Simulation summary

water-induced Ge–Ge bond scission in the Ge(GeH3)2F-GeH3 cluster model of germanium in aqueous solution, microsolvated by 3 additional waters, in pure water, direct adduct-free channel, not the lowest channel located
functional: r²SCAN-D4/SMD//B3LYP-D4
remark: this method missed its lab check; ωB97M-V's barriers for Ge and SiGe are far above those from measured etch rates
activation free energy at 25 °C (largest rise from the reactants or any earlier minimum): 142.8 kJ/mol

clean Si(001)-2×1 with rebonded SB steps, reaction PH3(g) → PH2* + H* (dissociative adsorption) at two neighbouring rebonded atoms at a step's foot (bare Si and bare Si), 4.73 nm² cell
functional: transition-state theory on HSE06-D3(BJ)//r²SCAN+rVV10
remark: r2SCAN+rVV10 missed its lab check on barriers; other bonds change too; the steps were kept buckled, though a level form with spins is lower in some methods
log10 k (s⁻¹) for barrier crossing from the adsorbed state, 400 °C: 11.0
log10 k (s⁻¹) for barrier crossing from the adsorbed state, 600 °C: 11.3
log10 k (s⁻¹) for barrier crossing from the adsorbed state, 800 °C: 11.5
log10 k (s⁻¹) for barrier crossing from the adsorbed state, 1000 °C: 11.6

a-InGaZnO4 (cooling rate 270 K/ps), O atom (of a hydroxyl; neighbours Ga at 1.93 Å (which has 4 O), In at 2.35 Å (6 O); H at 0.975 Å; 0.97 Å from the defect) at interstitial H (charge +1; as a hydroxyl; nearest metals Ga at 2.4 Å, In at 2.6 Å, In at 2.8 Å, Zn at 2.9 Å and Ga at 3.1 Å)
functional: r2SCAN
remark: such values missed their lab check; a learned potential made the glass
¹⁷O quadrupole coupling constant (C_Q): -6.08 MHz
quadrupolar asymmetry: 0.49

clean GaP(001)-2×4 with mixed dimers, reaction As4(g) → As4* (adsorption of a growth species), cell area 2.36 nm²
functional: rev-vdW-DF2//r²SCAN+rVV10
remark: not checked against measurements
adsorption energy (negative if bound): -0.83 eV

amorphous Al2O3 with 7.2 OH per nm², reaction O-H* + BuCCH → O-(BuCCH·H)* (BuCCH = 1-hexyne), 1.11 nm² cell
functional: optB88-vdW//r²SCAN+rVV10
remark: r2SCAN+rVV10 missed its lab check on barriers; one patch of a glass that a learned potential made; other bonds change too; the slab has a lower form
TS energy relative to separated reactants: 0.45 eV

gaseous Ag(allyl)⁻, doublet, anion of: (allyl)silver
functional: ωB97X-D3(BJ)
smallest silver–carbon internuclear separation (central atom to ligand): 2.225 angstrom
maximum Ag–C distance (central atom to ligand): 3.942 angstrom

HF-induced splitting of Ge(SiH3)3-SiH3 (SiGe model cluster) at its Ge–Si bond under aqueous conditions, 3 additional explicit water molecules, 1 M etchant, direct pathway without adduct formation
functional: ωB97M-V/SMD//B3LYP-D4
remark: this method missed its lab check; ωB97M-V's barriers for Ge and SiGe are far above those from measured etch rates
activation free energy at 25 °C (largest rise from the reactants or any earlier minimum): 202.8 kJ/mol
log10(k_Eyring/s⁻¹) per bond at 25 °C with 1 mol/L etchant: -22.7
log10 of the dilute-limit bimolecular TST rate constant per bond in M⁻¹ s⁻¹ at 25 °C: -22.7

m-HfO2(001)/a-SiO2 heterostructure, Si atom (bonded to 1 H at 1.55 Å and 3 O at 1.60 to 1.63 Å; bonded to the added H; 0.8 Å into the amorphous SiO2 from the interface) at an O vacancy with added 2 H (charge +2; 0.1 Å into the monoclinic HfO2 from the interface) in a stack
functional: r²SCAN ΔSCF on HSE06 geometries
remark: atoms' shifts narrowly missed their lab check; one small model of the interface; the frozen core made Si's shifts 12% too large in test molecules
E_B − ⟨E_B⟩ for Si 2p (average taken inside the amorphous SiO2 without the defect): 0.58 eV

bare TiN(100) surface relative to an amorphous Si3N4 surface with NH2 and NH densities of 4.3 and 4.3 nm⁻², initial uptake of tricarbonyl(trimethylenemethane)ruthenium after the inhibitor butylamine (100 Pa; a full layer wherever it stays), precursor partial pressure 10 Pa
functional: transition-state theory on rev-vdW-DF2//r²SCAN+rVV10 (no better than guessing on published processes)
remark: this method missed its lab check on sticking probabilities; first steps on ideal surfaces, not a film's selectivity; one patch of a glass that a learned potential made; the limits are for a further step that takes 1 s or no time; the slab has a lower form; this approach missed its lab check on selectivity; uptake on Si3N4 is rough; uptake on TiN(100) may be too low
lower limit of the base-10 logarithm of the rate of uptake on TiN(100) relative to that on Si3N4 at 150 °C: -41.9
lower limit of the base-10 logarithm of the rate of uptake on TiN(100) relative to that on Si3N4 at 250 °C: -34.3
lower limit of the base-10 logarithm of the rate of uptake on TiN(100) relative to that on Si3N4 at 350 °C: -29.1
upper estimate of the log10 relative uptake rate, TiN (100) versus Si3N4, at 150 °C: -36.8
upper estimate of the log10 relative uptake rate, TiN (100) versus Si3N4, at 250 °C: -28.8
upper estimate of the log10 relative uptake rate, TiN (100) versus Si3N4, at 350 °C: -24.5

gaseous Cu(hfac)2(C2H4), hfac: hexafluoroacetylacetonato
functional: PBE0-D3(BJ)
shortest Cu-O bond length (center to ligand): 1.922 angstrom
longest center-to-ligand Cu-O distance: 1.926 angstrom
Cu-C internuclear separation (center-ligand): 2.869 angstrom
partial charge on the central Cu from IAO population analysis: 1.31 e
Q_Bader of the central Cu: 1.28 e

AlN [P6_3mc], As_N at the inversion domain boundary with the IDB* structure on the (10-10) plane, net charge 0 e
functional: r2SCAN
Bader charge of As at the site nearest the fault plane: -2.33 e
nearest-neighbour distance of As at the site closest to the fault plane: 2.208 angstrom
Bader charge on As in the bulk-like region far from the fault: -2.31 e
shortest bond length of As in the bulk-like region away from the fault: 2.224 angstrom
V_rel (far from the fault): 17.7 Å^3

a free-standing (111) film of 5 cation layers cut from polar orthorhombic (Pca21) HfO2, polar axis c, with 1 × (NH2⁻ added on the positive face and H⁺ added on the negative face) per 45 Å² cell
functional: r²SCAN+rVV10
remark: not checked against measurements
relative polar displacement (film center/bulk, along P_bulk): 103 %
modulus of the in-plane polar displacement u_IP (cations relative to anions, slab centre): 0.233 angstrom
relative cation–anion displacement at the centre of the film (positive for cations shifted towards the positive surface): 0.180 angstrom

gas-phase oxidative addition Ir(MeCp) + HI → IrH(MeCp)I
functional: ωB97M-V//ωB97X-D3(BJ)
remark: this method missed its lab check on transition metals' reaction enthalpies; strong spin-orbit coupling is left out
Δ_rH(298 K): -376.0 kJ/mol
Gibbs free energy of reaction at 100 °C and 1 bar: -315.4 kJ/mol
Gibbs free energy of reaction at 200 °C and 1 bar: -298.7 kJ/mol
Gibbs free energy of reaction at 300 °C and 1 bar: -281.9 kJ/mol
Gibbs free energy of reaction at 400 °C and 1 bar: -265.2 kJ/mol

planar-constrained hexagonal h-Al0.67Sc0.33N doped with Si on 18.8% of cation sites and charge-balanced by 6.25% cation vacancies, zero pressure, one Al20Sc16Si9N48 SQS
functional: r2SCAN
remark: not checked against measurements
energy relative to the wurtzite phase: 124.4 meV per formula unit

neutral Ga atom interacting with a neutral Mo atom in vacuum, lowest-lying state found, measured from the free-atom dissociation limit
functional: scalar-relativistic ωB97M-V
remark: not checked against measurements
E_int at R = 1.3 Å: 39.27 eV
E_int at R = 1.4 Å: 25.40 eV
E_int at R = 1.5 Å: 16.22 eV
E_int at R = 1.6 Å: 10.21 eV
E_int at R = 1.8 Å: 3.748 eV
E_int at R = 2 Å: 1.093 eV

gas-phase ion-pair formation e⁻ + guan → (CH3)2CHNCNCH(CH3)2⁺ + NMe2⁻ + e⁻, parent molecule: the neutral radical of the N,N'-diisopropyl-2-dimethylamidoguanidinato ligand
functional: r²SCAN-D4//ωB97X-D3(BJ)
remark: not checked against measurements
thermochemical threshold E_th(0 K): 8.35 eV